At the AM05 level, AlCo3Pt2 (P2/m, No. 10) shows a D(E) averaged from about 0.2 eV below to about 0.2 eV above E_F of 1.281 states/eV per atom, a spin polarization near the Fermi level of -54.88 % and a largest local magnetic moment (spin contribution) of 1.298 μB.